DFT results

rev-vdW-DF2 run on Sc₇Hf₂ (space group P3̄1m) finished: N(E) within ~0.4 eV of EF = 1.608 states/eV per atom
DFT-PBEsol run on CsRbAu2 (space group Amm2) finished: average volume per atom = 36.4 Å³ per atom
DFT-r2SCAN run on Pt₂CuIn₄ (space group R3̄m), (112̄0) surface plane, 6.4 Å thin film finished: N(E) within ~0.2 eV of EF = 0.492 states/eV per atom
optPBE-vdW run on Hf₂TiTaN (space group P4/mmm), zirconium replacing hafnium, 1 of 12 replaced (remark: doubtful: it includes the strain energy of another functional's geometry) finished: substitutional energy = 0.04 eV
DFT-r2SCAN run on PdNiIn₃ (space group P3̄m1) finished: N(E) within ~0.2 eV of EF = 0.303 states/eV per atom
r²SCAN+rVV10 run on Hf₂PtNiSi₂ (space group R3m) finished: computed bandgap = 0.97 eV
DFT-r2SCAN run on A-site-ordered perovskite YMn₃Al₄O₁₂, zinc replacing manganese, 1 of 6 replaced (remark: not the ground state) finished: largest on-site spin moment = 3.768 Bohr magnetons
DFT-PBEsol run on 2H-BaNiO₃ (space group P6₃/mmc), antimony replacing nickel, 1 of 12 replaced finished: computed maximum bandgap in the neighbourhood of the Fermi energy = 0.977 eV, computed energy separation between the highest filled and lowest empty states = 0.000 eV
DFT-PBEsol run on Ag₂SiTe₃ (space group P2₁/c), (010) surface plane, 7.3 Å thin film finished: VBM depth below vacuum = 5.04 eV
DFT (LDA) run on Zn₆S₅Te (space group C2), (100) surface plane, 11.6 Å thin film (remark: doubtful: it includes the strain energy of another functional's geometry) finished: specific surface energy = 0.61 J m-2
rVV10 run on Zr₂Sn₃S₃Se₇ (space group Cm), 2D sheet, 1L nanosheet (remark: doubtful) finished: electron work function = 6.10 eV
r²SCAN+SOC run on Ti (space group C2/m), scandium at a substitutional site (site 1 of 2), 1 of 36 replaced (remark: doubtful: it includes the strain energy of another functional's geometry) finished: substitutional energy = 0.37 eV
DFT-r2SCAN run on GeSe₂ (space group Fdd2), rhodium replacing germanium (site 2 of 2), 1 of 12 replaced finished: lattice constant a = 12.48 Å, b-axis lattice constant = 24.01 Å, c-axis lattice parameter = 7.265 Å, average of the 4 shortest interatomic distances from the doping site = 2.431 Å, relative change in mean atomic volume = -0.950 %
HISS run on Mg₃Y₃Cu₂Ga (space group P6̄2m), (101̄0) surface plane, 12.9 Å thin film finished: N(E) within ~0.2 eV of EF = 0.510 states/eV per atom
DFT-HSE06 run on Nb2BAs (space group P63/mmc), P substituting for As, 1 in 8 finished: N(E) within ~0.4 eV of EF = 0.230 states/eV per atom
DFT-PBEsol run on MoPd8 (space group I4/mmm) finished: N(E) within ~0.4 eV of EF = 0.941 states/eV per atom
r²SCAN+rVV10 run on RhIn₄ (space group P4/mmm), (001) surface plane, 12.0 Å thin film (remark: doubtful: it includes the strain energy of another functional's geometry) finished: specific surface energy = 0.77 J m-2
DFT-HSE06 run on Rb₂AgTaS₄ (space group P1̄) finished: lattice constant a = 6.004 Å, b-axis lattice constant = 7.569 Å, c-axis lattice parameter = 12.34 Å
DFT-PBEsol run on ordered Ta₀.₄Nb₀.₆Ru (space group P2/m) finished: N(E) within ~0.4 eV of EF = 0.611 states/eV per atom
DFT-PBEsol run on InGa₂B₂As₅ (space group R3m), aluminum replacing boron (site 2 of 2), 1 of 8 replaced finished: computed energy separation between the highest filled and lowest empty states = 0.000 eV
DFT-HSE06 run on Rb₂Po₃ (space group Cc), cesium replacing rubidium (site 2 of 2), 1 of 12 replaced finished: computed maximum bandgap in the neighbourhood of the Fermi energy = 0.679 eV, computed energy separation between the highest filled and lowest empty states = 0.679 eV
SOGGA run on NbSe₂ (space group P6̄m2), titanium replacing niobium (site 3 of 3), 1 of 12 replaced (remark: doubtful: the cells may be in different spin or electronic states, so their differences needn't come from the stated change) finished: total spin magnetic moment of the cell = 1.496 Bohr magnetons
DFT-HSE06 run on WMo5C3 (space group Cm) finished: N(E) within ~0.4 eV of EF = 0.424 states/eV per atom
DFT-r2SCAN run on RbAu₃Si (space group R3m) finished: lattice constant a = 6.811 Å, c-axis lattice parameter = 8.753 Å, crystal density = 9.978 g/cc, avg. NN distance rNN = 2.631 Å, average bond length from Si to its 6 closest atoms = 2.527 Å